Calculated properties

Task: estimate the LAK ΔSCF on r2SCAN geometries result for a Ga atom (neighbours O at 1.82, 1.82 and 1.91 Å; H at 1.58 Å; nearest metal Zn at 2.96 Å; 1.58 Å from the defect) at an O vacancy holding one H (charge +1; as H on metal; the missing O was bonded to 1 In, 2 Ga and 1 Zn; nearest metals Ga at 1.9 Å, Ga at 2.2 Å, In at 2.3 Å, Zn at 2.5 Å and Ga at 3.0 Å) in InGaZnO4 in a low-density amorphous state at 4.75 g/cm³ (remark: not checked against measurements; a learned potential made the glass; without the cell's charged background, about 0.2 eV higher per unit of positive charge).
Answer: Ga 2p core-level binding energy shift relative to the Ga average in the defect-free film 0.18 eV